Computed values

- Br⁻ + SnHBr⁺ ion-pair channel of gas-phase SnHBr2 under electron impact: ωB97M-V//ωB97X-D3(BJ) (remark: not checked against measurements) reaction threshold energy from thermochemistry at 0 K 7.57 eV
- α-quartz SiO2 (P3221), F on O's site next to Ge on Si's site, charge -1, atom: Ge with 3 O at 1.79 to 1.81 Å and 1 Si at 2.50 Å, part of the defect: r2SCAN ΔSCF (remark: such values missed their lab check) Ge 2p core-level shift with respect to Ge_Si in the 0 charge state -2.29 eV, initial-state term of ΔE_B(Ge 2p) (reference: Ge on the Si site, defect charge 0) -1.92 eV, final-state contribution to the Ge 2p core-level shift relative to Ge on the Si site in charge state 0 -0.37 eV
- wurtzite AlN with Nd on 4.17% of the cation sites, stress-free, one quasi-random Al46Nd2N48 cell, single domain: HSE06 hybrid DFT (remark: not checked against measurements) piezoelectric constant e33 1.54 C/m², piezoelectric constant e31 -0.60 C/m², piezoelectric constant e15 -0.38 C/m², effective e31 of a clamped film -1.08 C/m²
- Bi-substituted GaAs (F-43m, As-site dopant fraction 6.25%, dopant concentration 1.4×10²¹ cm⁻³), periodic array of neutral dopants, at the undoped r2SCAN lattice, no spin-orbit coupling: r2SCAN meta-GGA (remark: not checked against measurements) number of itinerant carriers in the host bands per dopant 0.00